DFT results

r2SCAN+D3(BJ)-ATM predicts that SnKScS4 (Imma) (remark: doubtful) has an orientationally averaged effective hole mass (harmonic average) of 1.480 m_e.